First-principles data

Crystal, Symmetry, Functional, Remark, Bulk elastic modulus [GPa]
LaMo2Ge2C, P4/mmm, HSE, -, 173
silver copper thallium selenide (AgCuTl2Se4), I-42m, PET-OMat-S (machine-learned potential), -, 44
Zn5STe4, I-4m2, GGA-PBEsol, -, 54
francium indium selenide (FrInSe2), R-3m, PET-MAD-S 1.6+D3(BJ) (machine-learned potential), -, 41
MgCdPbSiPAs3, P1, GGA-PBEsol, -, 57
vanadium molybdenum gallium carbide (VMo3Ga2C2), P3m1, SevenNet-l3i5 (machine-learned potential), -, 185
ZrTi2NbGe2, P4mm, GGA-PBEsol, -, 153
Ti3Ag2NiGaAl2, Amm2, SevenNet-0 (machine-learned potential), doubtful: it relaxed to a cell whose proportions differ from the given one's by over 8%, 119